Simulation summary

Calculations on NiTa2Te2O10 (space group P-1, no. 2) with r2SCAN+U shifted to the HSE06 gap yield a refractive index at long wavelengths of 2.17, an electronic permittivity of 4.69, a refractive index at 589 nm of 2.23, a birefringence at long wavelengths of 0.157, a birefringence at 589 nm of 0.176 and a Abbe number of 27. Calculations on Cu(HSeO3)2 (space group P21/c, no. 14) with r2SCAN shifted to the HSE06 gap yield a refractive index at long wavelengths of 1.77, an electronic permittivity of 3.13, a refractive index at 589 nm of 1.80, a birefringence at long wavelengths of 0.127, a birefringence at 589 nm of 0.145 and a Abbe number of 35. Calculations on CrO2F2 (space group P21/c, no. 14) with r2SCAN+rVV10 shifted to the HSE06 gap yield a refractive index at long wavelengths of 2.00, an electronic permittivity of 4.01, a refractive index at 589 nm of 2.08, a birefringence at long wavelengths of 0.271, a birefringence at 589 nm of 0.308 and a Abbe number of 19. Calculations on C26H22Br2N2O4 (space group P-1) with r2SCAN+rVV10 shifted to the HSE06 gap yield a refractive index at long wavelengths of 1.80, an electronic permittivity of 3.25, a refractive index at 589 nm of 1.85, a birefringence at long wavelengths of 0.467, a birefringence at 589 nm of 0.527 and a Abbe number of 22. Calculations on RbHgAsCl6 (space group P312, no. 149) with r2SCAN+rVV10 shifted to the HSE06 gap yield a refractive index at long wavelengths of 1.92, an electronic permittivity of 3.69, a refractive index at 589 nm of 1.99, a birefringence at long wavelengths of 0.030, a birefringence at 589 nm of 0.037 and a Abbe number of 18. With r2SCAN+rVV10 shifted to the HSE06 gap, we obtain for Cs3NpCl6 (space group C2/m, no. 12) a refractive index at long wavelengths of 1.60, an electronic permittivity of 2.56, a refractive index at 589 nm of 1.62, a birefringence at long wavelengths of 0.016, a birefringence at 589 nm of 0.019 and a Abbe number of 45. With r2SCAN+rVV10 shifted to the HSE06 gap, we obtain for Rb2GeOSe2 (space group P-1, no. 2) a refractive index at long wavelengths of 1.91, an electronic permittivity of 3.64, a refractive index at 589 nm of 1.98, a birefringence at long wavelengths of 0.293, a birefringence at 589 nm of 0.348 and a Abbe number of 17. With r2SCAN shifted to the HSE06 gap, we obtain for dehydrated K-natrolite (K2Al2Si3O10) a refractive index at long wavelengths of 1.51, an electronic permittivity of 2.28, a refractive index at 589 nm of 1.52, a birefringence at long wavelengths of 0.004, a birefringence at 589 nm of 0.004 and a Abbe number of 78. Calculations on LiIrF6 (space group R-3, no. 148) with r2SCAN shifted to the HSE06 gap yield a refractive index at long wavelengths of 1.76, an electronic permittivity of 3.09, a refractive index at 589 nm of 1.55, a birefringence at long wavelengths of 0.055, a birefringence at 589 nm of 0.486 and an onset of direct absorption at 1 per μm of 1.93 eV. With r2SCAN+rVV10 shifted to the HSE06 gap, we obtain for Li2Pd(OH)6·2H2O (space group P21/c) a refractive index at long wavelengths of 1.78, an electronic permittivity of 3.18, a refractive index at 589 nm of 1.83, a birefringence at long wavelengths of 0.061, a birefringence at 589 nm of 0.073 and a Abbe number of 25. Calculations on C16H36I8N4O4Pb3 (space group P-1) with r2SCAN shifted to the HSE06 gap with spin–orbit coupling yield a refractive index at long wavelengths of 1.99, an electronic permittivity of 3.95, a refractive index at 589 nm of 2.11, a birefringence at long wavelengths of 0.162, a birefringence at 589 nm of 0.220 and a Abbe number of 8.7. With r2SCAN+U shifted to the HSE06 gap, we obtain for NiPdPt2O6 (space group Cmmm, no. 65) a refractive index at long wavelengths of 2.79, an electronic permittivity of 7.81, a refractive index at 589 nm of 3.06, a birefringence at long wavelengths of 0.124, a birefringence at 589 nm of 0.290 and an onset of direct absorption at 1 per μm of 2.38 eV.